Calculated properties

We ran DFT-PBE on α-Zr (P6_3/mmc) (biaxial ε∥ = -1.5%, (10-10) plane) (remark: doubtful) and found that its mean carrier speed at the Fermi energy is 2.911 10⁵ m/s.